DFT results

GGA-PBEsol run on Fe3Sr2O3S2 in Pbam, no. 55, Cl-for-S substitution, 1/8 substitution finished: substitutional energy = 0.06 eV